With HSE, we obtain for C11H6Li2N6O (space group Ima2, #46) a theoretical least direct gap of 4.08 eV and a theoretical band gap with spin-orbit coupling of 4.06 eV.

Calculations on Mn(OH)Cl (space group Pnma, #62) with HSE yield a theoretical least direct gap of 4.74 eV.

With r2SCAN+U+rVV10, we obtain for HgVSbCl6 (space group P312, #149) a theoretical least direct gap of 0.66 eV and a theoretical band gap with spin-orbit coupling of 0.62 eV.

With r²SCAN, we obtain for the cesium neptunium fluoride CsNpF8 (space group P4/nmm, #129) a theoretical least direct gap of 2.23 eV and a theoretical band gap with spin-orbit coupling of 1.51 eV.